compound	symmetry	system	method	remark	result	observed
ZnGaLa	No. 12	-	r²SCAN	-	formation energy from the elements -0.61 eV atom⁻¹	-
Ga2Ca5BaO2	No. 139	-	HSE06	-	density of states N(E) averaged over approximately EF ± 0.4 eV 0.352 states/eV per atom; max. Γ phonon freq. (computed cell) 337.2 cm^-1	-
Zn4CaO5	No. 139	-	PBEsol	-	me* 0.19 m_0	-
RbK2NaBr4	P2/m	+3% biaxial strain in the (001) plane	HSE06	-	computed smallest valence-to-conduction band gap at the same k-point 5.166 eV	-
TiGeAs	P4/nmm	-	MS0	-	density of states N(E) averaged over approximately EF ± 0.2 eV 0.372 states/eV per atom	-
CdZn4Se4Te	R3m	at 1 GPa	PBEsol	-	lowest Γ-point phonon frequency excluding acoustic modes (imaginary reported as negative) 23.19 cm^-1	-
Pb3O4	No. 55	uniaxial strain ∥ [010]: +4.5%, transverse dimensions constant	r²SCAN	-	lowest Γ-point phonon frequency excluding acoustic modes (imaginary reported as negative) 28.99 cm^-1; mean high-frequency relative permittivity 5.736; directionally averaged long-wavelength refractive index 2.395	unstrained Pb3O4 (P42/mbc): refractive index 2.42 (at 589 nm)
1T-TaS2	No. 164	-	HSE06+D3(BJ)	-	density of states N(E) averaged over approximately EF ± 0.2 eV 0.391 states/eV per atom; mean carrier speed at the Fermi energy 6.602 10⁵ m/s	-
BiAl5As2Se3	No. 25	-	MS1	-	formation energy from the elements -0.60 eV atom⁻¹	-
Si3GeS4Se4	Imm2	-	rVV10	-	shear modulus (VRH average) 9.18 GPa; Young's modulus E in the Hill approximation 24.01 GPa; max. Γ phonon freq. (computed cell) 550.7 cm^-1; energy of mixing ΔE_mix (reference states: SiSSe and GeSSe, both in space group Cmmm) 2.100 meV atom⁻¹; VRH Poisson's ratio 0.308	-
Ag2AsPN4	No. 82	-	HSE06	-	computed E_gap 2.72 eV	-
ZnHg2MgCd2S6	No. 8	-	SevenNet-0 (machine-learned potential)	-	shear modulus (VRH average) 16.44 GPa; Young's modulus E in the Hill approximation 44.63 GPa; max. Γ phonon freq. (computed cell) 317.4 cm^-1; energy of mixing ΔE_mix (reference states: Cd2Hg3ZnS6 and Cd2Mg3ZnS6, both in space group Cm) 3.632 meV atom⁻¹; VRH Poisson's ratio 0.357; polycrystalline longitudinal sound velocity 3.834 km/s	-
Al2In2N3P	No. 5	-	GW (G0W0 from HSE06)	-	computed smallest valence-to-conduction band gap at the same k-point 1.610 eV	-
GaAg3	No. 221	+1.6% biaxial strain parallel to (111)	r²SCAN	without LO-TO splitting	highest optical phonon frequency at Γ 158 cm^-1	-
HfTiZr2O8	No. 21	-	evGW0@r2SCAN	-	computed smallest valence-to-conduction band gap at the same k-point 5.400 eV	-
ZnBeS2	No. 115	-	HSE06+BSE	-	BSE refractive index at 589 nm 2.561	-
Rh2Pt	Immm	-	HISS	-	cell volume per atom 13.9 Å^3/atom	-
FeCd3Se4	P-42m	-	PBEsol	-	ρ_calc 5.602 g/cc; avg. NN distance rNN 2.492 Å; cell length a 5.950 Å; cell length c 5.936 Å; average distance from the Fe site to its 4 nearest neighbors 2.407 Å	-
Zr2HfSe3Te3	No. 156	at 4.5 gigapascals	r2SCAN+D3(BJ)	-	cell length a 3.754 Å; cell length c 18.53 Å; ρ_calc 7.201 g/cc; avg. NN distance rNN 2.741 Å; smallest first-neighbour distance of hafnium 2.655 Å; largest Hf–ligand distance in the first coordination shell 2.657 Å	-
L21 AlNi2Ta	-	-	vdW-DF3-opt1	-	cell volume per atom 13.1 Å^3/atom	-
AuCuLa10	No. 139	-	PBEsol	-	density of states N(E) averaged over approximately EF ± 0.4 eV 1.348 states/eV per atom; shear modulus (VRH average) 19.28 GPa; Young's modulus E in the Hill approximation 48.08 GPa; max. Γ phonon freq. (computed cell) 115.3 cm^-1; energy of mixing ΔE_mix (reference states: La5Au and La5Cu, both in space group P4/mmm) 2.644 meV atom⁻¹; VRH Poisson's ratio 0.247	-
H2Cd2O3	No. 164	-	HSE06+D3(BJ)	-	lowest Γ-point phonon frequency excluding acoustic modes (imaginary reported as negative) 70.75 cm^-1	-
Mg2SiGeSb4	No. 82	-	HSE06	-	formation energy from the elements -0.13 eV atom⁻¹	-
SnLa3O	No. 221	-0.8% biaxial strain parallel to (001)	SevenNet-0 (machine-learned potential)	-	strain-induced change in total energy 0.900 meV atom⁻¹; average in-plane stress (σxx + σyy)/2 (tensile > 0) -0.697 GPa	-